Simulation summary

1. amorphous InGaZnO4, Ga atom (with a share of the trapped electrons; neighbours O at 1.90, 1.91 and 1.95 Å; nearest metal In at 2.95 Å; 1.38 Å from the defect) at an O vacancy (charge 0; the missing O was bonded to 3 In and 1 Ga; nearest metals Ga at 1.4 Å, In at 1.9 Å, In at 2.2 Å, In at 2.6 Å and Ga at 3.4 Å): HSE06 on r²SCAN geometries (remark: such values missed their lab check; a learned potential made the glass) ⁷¹Ga quadrupole coupling constant (C_Q) 14.8 MHz, η$_{Q}$ 0.23